First-principles data

We ran PBEsol+D3 on a sheet of alpha-magnesium chloride [R-3m, #166] (4 monolayers) and found that its hole mass (harmonic mean over directions) is 6.608 m_e.
When ZnCd2Se3 [P31m, #157] is calculated with r²SCAN, the lattice constant a is 7.304 Å, the lattice constant c is 6.930 Å, the density is 5.468 g/cm³, the mean distance to the nearest neighbour is 2.538 Å and the shortest distance between two atoms is 2.456 Å.
We ran HSE06 on Pb substituting for Sn (site 3 of 3) in Bi2Sn3As6 [Cm] (1 in 9) (remark: doubtful: it includes the strain energy of another functional's geometry) and found that its substitution energy is -0.12 eV.
When RhNaRb2Cl6 (10-10) [P-3m1, #164] (12.0 Å slab) is calculated with SG4, the surface energy is 0.08 J/m².